ωB97M-V//ωB97X-D3(BJ) gives the gas-phase dissociation ScCp2H⁺ (rearranged) → ScCpH⁺ + Cp (remark: not checked against measurements) a ΔE_diss(0 K) of 3.26 eV.